Formula, Symmetry, System, Theory, Remark, Result
Sc4In2O, I4/mmm, "(001) surface, 22.6 Å film", DFT-PBEsol, -, surface energy 0.79 J/m2
BaCrS2, P4/nmm, "Cs at the Ba position (Cs_{Ba}), 1 in 8", DFT-PBEsol, doubtful: it includes the strain energy of another functional's geometry, substitution energy 2.04 eV
Au8SnZn2, C2/m, -, DFT-PBEsol, -, bulk modulus 134 GPa
tetragonal IrV, -, "Nb at the Ir position (Nb_{Ir}), 1 in 16", DFT-HSE06, -, density of states within about 0.4 eV of the Fermi level 0.528 states/eV per atom
ClZr, -, "neutral vacant Zr site (Va_{Zr}) in a sheet, 36-atom cell, Zr-rich", SevenNet-l3i5 (machine-learned potential), -, formation energy 1.90 eV
AlFeHfPt, F-43m, "(110)-oriented surface, 8.7 Å film", PBEsol+DMFT, -, largest lasting moment of a d shell in the paramagnet 1.796 μB; largest instantaneous moment of a d shell 2.299 μB
O8SnZr3, P-43m, -, G0W0+BSE, -, binding energy of the lowest direct exciton 0.501 eV; energy of the lowest bright exciton 5.313 eV; refractive index at 589 nm with excitons 2.347
Ge2IrLaMg, I-4m2, "(100)-oriented surface, 8.3 Å film", DFT-r2SCAN, -, work function 3.35 eV
CaAuZn2, Cmcm, "(001) surface, 10.2 Å film", PET-MAD-S 1.6 (machine-learned potential), -, surface energy 0.98 J/m2
GeSiCSn, Pm, "neutral Sn vacancy (site 1 of 2), 32-atom cell", DFT-PBEsol, -, density of states within about 0.4 eV of the Fermi level 0.163 states/eV per atom
MoSi8W3, Cmmm, "As at the Si position (As_{Si}) (next to 1 Mo, 5 Si and 4 W), 1 in 16", optB88-vdW, -, density of states within about 0.4 eV of the Fermi level 0.171 states/eV per atom
AlN4Sc3, P2/m, "neutral Sc antisite on the Al site (Sc_{Al}), 32-atom cell", DFT-HSE06, -, calculated widest gap near the Fermi level 1.174 eV; calculated gap between filled and empty levels 1.174 eV
BaLa2Co, P-3m1, "(11-20) surface, 10.1 Å film", DFT-PBEsol, -, surface energy 0.78 J/m2
Hf2Ge, I4/mcm, "Sc substituting for Hf, 1 in 16", DFT-PBEsol, -, density of states within about 0.4 eV of the Fermi level 0.525 states/eV per atom
CdS2Zn, Pmn21, "(100)-oriented surface, 5.9 Å film", DFT-r2SCAN, -, calculated band gap 2.70 eV
Cu4ScZr3, P4/mmm, "(110)-oriented surface, 6.8 Å film", DFT-PBEsol, -, surface energy 1.69 J/m2
Ag8Rh, I4/mmm, "(110)-oriented surface, 12.0 Å film", DFT-HSE06, -, calculated band gap 0.00 eV
Au2PdSn4, C2/m, "(110)-oriented surface, 11.7 Å film", DFT-PBEsol, doubtful: this method may have relaxed the cell to another structure than the given one, work function 4.41 eV
Cu2NiPd5Pt4, I4/mmm, -, MACE-MPA-0 (machine-learned potential), -, bulk modulus 188 GPa
HgMgS2, P1, "Cd at the Mg position (Cd_{Mg}) (site 1 of 2), 1 in 8", DFT-HSE06, -, calculated widest gap near the Fermi level 1.946 eV; calculated gap between filled and empty levels 1.946 eV
AlIrMo, Imma, "(001)-oriented surface, 11.2 Å film", DFT-HSE06, doubtful: it includes the strain energy of another functional's geometry, surface energy 2.13 J/m2
Pd5Pt, P-6m2, "(11-20)-oriented surface, 8.2 Å film", DFT-r2SCAN, -, work function 4.84 eV
PtRh4Ti5, P4/mmm, "(110)-oriented surface, 6.1 Å film", PET-OMat-S (machine-learned potential), -, surface energy 1.90 J/m2
La3N2S, P-3m1, -, DFT-HSE06, -, density of states within about 0.2 eV of the Fermi level 0.194 states/eV per atom